Calculated properties

- Ba3CaHf2O8 [P-3m1]: MACE-MPA-0 (machine-learned potential) heat of formation -3.18 eV/atom
- Mg-Ta-Pt-Au compound MgTaPtAu [P4mm, No. 99]: RPA@r2SCAN heat of formation -0.48 eV/atom
- In3B2Sb5 [I-4m2, No. 119]: r2SCAN+D3(BJ) (remark: doubtful: it includes the strain energy of another functional's geometry) heat of formation 0.23 eV/atom
- Co3CuSe4S4 [C2/m]: HSE06 (remark: doubtful: it includes the strain energy of another functional's geometry) heat of formation -0.21 eV/atom
- Li2CdSiSe2Te2 [Fmm2, No. 42]: PBEsol heat of formation -0.62 eV/atom
- Ba3AsClBr2 [P4/mmm, No. 123]: r2SCAN+rVV10 (remark: doubtful: it includes the strain energy of another functional's geometry) heat of formation -2.30 eV/atom
- Cr-Ni compound Cr8Ni [I4/mmm, No. 139]: r2SCAN heat of formation 0.34 eV/atom
- niobium tungsten molybdenum selenide NbWMoSe6 [P3m1, No. 156]: r2SCAN (remark: doubtful: it includes the strain energy of another functional's geometry) heat of formation -0.77 eV/atom
- barium silver gallium selenide BaAg2GaSe4 [I-42m, No. 121]: PET-OMAD-S (machine-learned potential) heat of formation -0.74 eV/atom
- Ca2FeO3Cl [P4/nmm, No. 129]: rev-vdW-DF2 heat of formation -2.45 eV/atom
- Ni-Cu compound Ni2Cu7 [P-31m, No. 162]: SevenNet-l3i5 (machine-learned potential) heat of formation 0.01 eV/atom
- cobalt aluminum germanide CoAl2Ge2 [C2/m, No. 12]: LDA (remark: doubtful: it includes the strain energy of another functional's geometry) heat of formation -0.21 eV/atom
- lead cadmium tin telluride Pb2CdSnTe4 [Cmmm, No. 65]: optB88-vdW (remark: doubtful: it includes the strain energy of another functional's geometry) heat of formation -0.36 eV/atom
- CrAu3 [I4/mmm]: PBEsol heat of formation 0.08 eV/atom
- HgMg2S2Se [R3m, No. 160]: HSE06 heat of formation -1.09 eV/atom
- TaNb3P4 [Cm]: r2SCAN heat of formation -1.08 eV/atom